Simulation summary

[ωB97M-V//ωB97X-D3(BJ)] gaseous Sn(NEtMe)3, name: tris(ethylmethylamido)tin: H 1s share of the orbital emptied by vertical ionization = 7 %